{"formula": "(101) surface of α-cristobalite SiO₂ with a single-silanol density of 4.9 nm⁻²", "case": "Ge atom (in C6H20GeHfN3O3; bonded to 3 O, and to O of the surface) of the adsorbed product of the step Ge-O-H* + Hf(NMe2)4 → Ge-O-Hf(NMe2)3* + HNMe2 (earlier: GeCl4 binds at O-H and loses Cl as HCl, then H2O replaces the grafted group's Cl with OH, releasing HCl (three times)), adsorbate coverage of 0.61 per nm²", "xc": "HSE06 ΔSCF on r²SCAN+rVV10 geometries", "remark": "not checked against measurements; a 3p hole stands in for the 3d one; the product may have lower forms", "core-level Ge 3d5/2 binding-energy shift (relative to Ge bonded to 4 Cl in gaseous GeCl4) [eV]": -2.12}
{"formula": "adsorbate-free Cu (111) facet", "case": "Ge atom (in Ge2H5; bonded to 2 H and Ge, and to 3 Cu of the surface) of reacted Ge2H6 (split into Ge2H5 (on Cu) and H (on Cu)), adsorbate coverage of 1.14 per nm²", "xc": "PBEsol ΔSCF on r²SCAN+rVV10 geometries", "remark": "not checked against measurements; a 3p hole stands in for the 3d one; other products may be lower", "core-level Ge 3d5/2 binding-energy shift (relative to Ge bonded to 3 H and Ge in gaseous Ge2H6, after adding the adsorbate-free surface's work function) [eV]": -2.08}